Computed values

Compound; Symmetry; Case; Theory; Remark; Result
sapphire (alumina); -; phosphorus-for-oxygen substitution, spin-polarized, total moment 0 μB at charge state +1 and 1 μB at charge state 0; DD-r²SCAN; "a lower electronic state was found; such values missed their lab check"; "lattice relaxation energy in charge state +1, starting from the relaxed structure of charge state 0 2.11 eV; lattice relaxation energy in charge state 0, starting from the relaxed structure of charge state +1 3.43 eV"
beta-silicon nitride; P63/m, hexagonal; silicon on the nitrogen site paired with a nitrogen vacancy, N sites: CN = 3 to Si, d_avg = 1.74 Å, and CN = 3 to Si, d_avg = 1.74 Å, M = 0 μB (q = -2), 1 μB (q = -3); DFT-r2SCAN; such values missed their lab check; "lattice relaxation energy in charge state -2, starting from the relaxed structure of charge state -3 0.77 eV; Huang-Rhys parameter for charge state -2, from the relaxed geometry of charge state -3 14; energy of the effective phonon mode at charge -2, 1D configuration coordinate for the -2/-3 transition 45 meV; lattice relaxation energy in charge state -3, starting from the relaxed structure of charge state -2 0.71 eV; Huang-Rhys parameter for charge state -3, from the relaxed geometry of charge state -2 13; energy of the effective phonon mode at charge -3, 1D configuration coordinate for the -2/-3 transition 43 meV"
monoclinic hafnium oxide; -; cobalt-for-hafnium substitution, total spin moment of 3 μB in the +2 charge state and 2 μB in the +1 charge state, with a metastable structure in the +1 charge state; DD-r²SCAN; "the same atoms are lower as another defect; the spin is unsure; such values missed their lab check"; "lattice relaxation energy in charge state +2, starting from the relaxed structure of charge state +1 1.06 eV; Huang-Rhys parameter for charge state +2, from the relaxed geometry of charge state +1 36; energy of the effective phonon mode at charge +2, 1D configuration coordinate for the +2/+1 transition 23 meV; lattice relaxation energy in charge state +1, starting from the relaxed structure of charge state +2 1.04 eV; Huang-Rhys parameter for charge state +1, from the relaxed geometry of charge state +2 36; energy of the effective phonon mode at charge +1, 1D configuration coordinate for the +2/+1 transition 23 meV"
C; Fd-3m; Os on C's site, net spin 0 μB at charge 0 and 1 μB at charge -1; HISS; such values missed their lab check; "lattice relaxation energy in charge state 0, starting from the relaxed structure of charge state -1 0.37 eV; Huang-Rhys parameter for charge state 0, from the relaxed geometry of charge state -1 13; energy of the effective phonon mode at charge 0, 1D configuration coordinate for the 0/-1 transition 29 meV; lattice relaxation energy in charge state -1, starting from the relaxed structure of charge state 0 0.28 eV; Huang-Rhys parameter for charge state -1, from the relaxed geometry of charge state 0 11; energy of the effective phonon mode at charge -1, 1D configuration coordinate for the 0/-1 transition 24 meV"
α-gallium nitride; -; tungsten-for-gallium substitution, spin-polarized, total moment 1 μB at charge state +2 and 2 μB at charge state +1; HISS; such values missed their lab check; "lattice relaxation energy in charge state +2, starting from the relaxed structure of charge state +1 0.72 eV; Huang-Rhys parameter for charge state +2, from the relaxed geometry of charge state +1 12; energy of the effective phonon mode at charge +2, 1D configuration coordinate for the +2/+1 transition 53 meV; lattice relaxation energy in charge state +1, starting from the relaxed structure of charge state +2 0.71 eV; Huang-Rhys parameter for charge state +1, from the relaxed geometry of charge state +2 13; energy of the effective phonon mode at charge +1, 1D configuration coordinate for the +2/+1 transition 51 meV"
zinc-blende SiGe; F-43m, cubic; silicon vacancy, chemically ordered alloy, total spin moment of 2 μ_B in the 0 charge state and 3 μ_B in the -1 charge state, with the 0 state in a metastable geometry; DFT-r2SCAN; "the spin is unsure; such values missed their lab check"; "lattice relaxation energy in charge state 0, starting from the relaxed structure of charge state -1 0.03 eV; Huang-Rhys parameter for charge state 0, from the relaxed geometry of charge state -1 2.9; energy of the effective phonon mode at charge 0, 1D configuration coordinate for the 0/-1 transition 11 meV; lattice relaxation energy in charge state -1, starting from the relaxed structure of charge state 0 0.05 eV; Huang-Rhys parameter for charge state -1, from the relaxed geometry of charge state 0 3.4; energy of the effective phonon mode at charge -1, 1D configuration coordinate for the 0/-1 transition 14 meV"
cubic gallium arsenide; -; chromium-for-gallium substitution, spin-polarized, total moment 3 μB at charge state 0 and 4 μB at charge state -1; DFT-r2SCAN; such values missed their lab check; "lattice relaxation energy in charge state 0, starting from the relaxed structure of charge state -1 0.12 eV; Huang-Rhys parameter for charge state 0, from the relaxed geometry of charge state -1 8.7; energy of the effective phonon mode at charge 0, 1D configuration coordinate for the 0/-1 transition 13 meV; lattice relaxation energy in charge state -1, starting from the relaxed structure of charge state 0 0.12 eV; Huang-Rhys parameter for charge state -1, from the relaxed geometry of charge state 0 8.5; energy of the effective phonon mode at charge -1, 1D configuration coordinate for the 0/-1 transition 13 meV"
alpha-quartz silica; -; oxygen–silicon divacancy, total spin moment of 0 μB in the +2 charge state and 1 μB in the +1 charge state, with a metastable structure in the +2 charge state; DFT-HSE06; "a lower electronic state was found; it has rearranged away from the named sites; one charge is never the lowest (negative U); an unsure charge correction; such values missed their lab check"; lattice relaxation energy in charge state +1, starting from the relaxed structure of charge state +2 4.06 eV
diamond cubic silicon; Fd-3m, cubic; rhenium in an interstitial position, spin-polarized, total moment 1 μB at charge state 0 and 2 μB at charge state -1; HISS; "the spin is unsure; such values missed their lab check"; "lattice relaxation energy in charge state 0, starting from the relaxed structure of charge state -1 0.02 eV; Huang-Rhys parameter for charge state 0, from the relaxed geometry of charge state -1 0.79; energy of the effective phonon mode at charge 0, 1D configuration coordinate for the 0/-1 transition 32 meV; lattice relaxation energy in charge state -1, starting from the relaxed structure of charge state 0 0.02 eV; Huang-Rhys parameter for charge state -1, from the relaxed geometry of charge state 0 0.77; energy of the effective phonon mode at charge -1, 1D configuration coordinate for the 0/-1 transition 31 meV"
diamond-cubic germanium; -; substitutional silver atom, spin-polarized, total moment 1 μB at charge state 0 and 2 μB at charge state -1; DD-r²SCAN; "the spin is unsure; such values missed their lab check"; "lattice relaxation energy in charge state 0, starting from the relaxed structure of charge state -1 0.05 eV; Huang-Rhys parameter for charge state 0, from the relaxed geometry of charge state -1 5.1; energy of the effective phonon mode at charge 0, 1D configuration coordinate for the 0/-1 transition 9 meV; lattice relaxation energy in charge state -1, starting from the relaxed structure of charge state 0 0.05 eV; Huang-Rhys parameter for charge state -1, from the relaxed geometry of charge state 0 8.1; energy of the effective phonon mode at charge -1, 1D configuration coordinate for the 0/-1 transition 7 meV"
4H-silicon carbide; -; silver in an interstitial position, spin-polarized, total moment 0 μB at charge state +1 and 1 μB at charge state 0; DD-r²SCAN; "one charge is never the lowest (negative U); such values missed their lab check"; lattice relaxation energy in charge state +1, starting from the relaxed structure of charge state 0 0.92 eV
monoclinic HZO; Pc, monoclinic; cobalt-for-hafnium substitution, spin-polarized, total moment 3 μB at charge state -2 and 2 μB at charge state -3; DD-r²SCAN; "from an extrapolated curve; such values missed their lab check"; "lattice relaxation energy in charge state -3, starting from the relaxed structure of charge state -2 1.00 eV; Huang-Rhys parameter for charge state -3, from the relaxed geometry of charge state -2 41"
1T-hafnium disulfide; -; phosphorus-for-sulfur substitution; DD-RSH-CAM; "unreliable, as a larger cell changes the relaxation energy greatly; this method missed its lab check on levels"; "structural relaxation energy after a defect of charge 0 captures an electron 0.47 eV; mean phonon energy ħω for electron capture at q = 0 27 meV"
wurtzite aluminum nitride; -; zirconium-for-aluminum substitution, spin-polarized, total moment 1 μB at charge state 0 and 2 μB at charge state -1; DFT-r2SCAN; such values missed their lab check; "lattice relaxation energy in charge state 0, starting from the relaxed structure of charge state -1 0.75 eV; Huang-Rhys parameter for charge state 0, from the relaxed geometry of charge state -1 15; energy of the effective phonon mode at charge 0, 1D configuration coordinate for the 0/-1 transition 40 meV; lattice relaxation energy in charge state -1, starting from the relaxed structure of charge state 0 0.68 eV; Huang-Rhys parameter for charge state -1, from the relaxed geometry of charge state 0 14; energy of the effective phonon mode at charge -1, 1D configuration coordinate for the 0/-1 transition 40 meV"
monoclinic gallium oxide; -; copper-for-gallium substitution, Ga site, CN = 6 (O), d_avg = 2.00 Å, M = 2 μB (q = 0), 1 μB (q = -1); DD-r²SCAN; such values missed their lab check; "lattice relaxation energy in charge state 0, starting from the relaxed structure of charge state -1 1.04 eV; Huang-Rhys parameter for charge state 0, from the relaxed geometry of charge state -1 20; energy of the effective phonon mode at charge 0, 1D configuration coordinate for the 0/-1 transition 47 meV; lattice relaxation energy in charge state -1, starting from the relaxed structure of charge state 0 1.10 eV; Huang-Rhys parameter for charge state -1, from the relaxed geometry of charge state 0 22; energy of the effective phonon mode at charge -1, 1D configuration coordinate for the 0/-1 transition 43 meV"
InGaZnO4; P2/m; Ag on Ga's site, with its cations ordered, net spin 1 μB at charge -1 and 0 μB at charge -2; DD-r²SCAN; such values missed their lab check; "lattice relaxation energy in charge state -1, starting from the relaxed structure of charge state -2 1.27 eV; Huang-Rhys parameter for charge state -1, from the relaxed geometry of charge state -2 34; energy of the effective phonon mode at charge -1, 1D configuration coordinate for the -1/-2 transition 33 meV; lattice relaxation energy in charge state -2, starting from the relaxed structure of charge state -1 1.21 eV; Huang-Rhys parameter for charge state -2, from the relaxed geometry of charge state -1 43; energy of the effective phonon mode at charge -2, 1D configuration coordinate for the -1/-2 transition 24 meV"
wurtzite cadmium selenide; -; nickel in an interstitial position; r²SCAN+rVV10 with HSE06 band edges; "a lower state may be missing; a charge may not be stable; unreliable, as a larger cell changes the relaxation energy greatly"; structural relaxation energy after a defect of charge +2 captures an electron 0.27 eV
bixbyite indium oxide; Ia-3, cubic; oxygen vacancy, spin-polarized, total moment 0 μB at charge state +2 and 1 μB at charge state +1; DD-r²SCAN; "from an extrapolated curve; such values missed their lab check"; "lattice relaxation energy in charge state +1, starting from the relaxed structure of charge state +2 0.63 eV; Huang-Rhys parameter for charge state +1, from the relaxed geometry of charge state +2 24"
HfSiO4; I41/amd; Al on Si's site, net spin 1 μB at charge 0 and 0 μB at charge -1; DFT-r2SCAN; "the same atoms are lower as another defect; from an extrapolated curve; such values missed their lab check"; "lattice relaxation energy in charge state 0, starting from the relaxed structure of charge state -1 0.38 eV; Huang-Rhys parameter for charge state 0, from the relaxed geometry of charge state -1 6.3"
zinc-blende gallium phosphide; F-43m, cubic; gold-for-gallium substitution, spin-polarized, total moment 3 μB at charge state +1 and 2 μB at charge state 0; DFT-HSE06; "the spin is unsure; such values missed their lab check"; "lattice relaxation energy in charge state +1, starting from the relaxed structure of charge state 0 0.16 eV; Huang-Rhys parameter for charge state +1, from the relaxed geometry of charge state 0 11; energy of the effective phonon mode at charge +1, 1D configuration coordinate for the +1/0 transition 13 meV; lattice relaxation energy in charge state 0, starting from the relaxed structure of charge state +1 0.16 eV; Huang-Rhys parameter for charge state 0, from the relaxed geometry of charge state +1 11; energy of the effective phonon mode at charge 0, 1D configuration coordinate for the +1/0 transition 14 meV"
B1 magnesium oxide; -; phosphorus-for-oxygen substitution, spin-polarized, total moment 0 μB at charge state +3 and 1 μB at charge state +2; DFT-HSE06; "it has rearranged away from the named sites; a lower electronic state was found; one charge is never the lowest (negative U); such values missed their lab check"; "lattice relaxation energy in charge state +3, starting from the relaxed structure of charge state +2 2.94 eV; lattice relaxation energy in charge state +2, starting from the relaxed structure of charge state +3 2.91 eV"
zinc-blende indium phosphide; F-43m, cubic; gallium-for-phosphorus substitution, spin-polarized, total moment 1 μB at charge state -1 and 0 μB at charge state -2; DFT-HSE06; such values missed their lab check; "lattice relaxation energy in charge state -1, starting from the relaxed structure of charge state -2 0.24 eV; Huang-Rhys parameter for charge state -1, from the relaxed geometry of charge state -2 16; energy of the effective phonon mode at charge -1, 1D configuration coordinate for the -1/-2 transition 14 meV; lattice relaxation energy in charge state -2, starting from the relaxed structure of charge state -1 0.27 eV; Huang-Rhys parameter for charge state -2, from the relaxed geometry of charge state -1 16; energy of the effective phonon mode at charge -2, 1D configuration coordinate for the -1/-2 transition 16 meV"
2H-MoSe2; P63/mmc; Si on Se's site; DFT-HSE06; unreliable, as a larger cell changes the relaxation energy greatly; "structural relaxation energy after a defect of charge 0 captures an electron 0.38 eV; mean phonon energy ħω for electron capture at q = 0 35 meV"
monoclinic ZrO2; P21/c; vacancy of O, on the O site with 3 Zr neighbours at a mean 2.09 Å, net spin 0 μB at charge +2 and 1 μB at charge +1; HISS; such values missed their lab check; "lattice relaxation energy in charge state +2, starting from the relaxed structure of charge state +1 1.24 eV; Huang-Rhys parameter for charge state +2, from the relaxed geometry of charge state +1 31; energy of the effective phonon mode at charge +2, 1D configuration coordinate for the +2/+1 transition 34 meV; lattice relaxation energy in charge state +1, starting from the relaxed structure of charge state +2 1.20 eV; Huang-Rhys parameter for charge state +1, from the relaxed geometry of charge state +2 30; energy of the effective phonon mode at charge +1, 1D configuration coordinate for the +2/+1 transition 35 meV"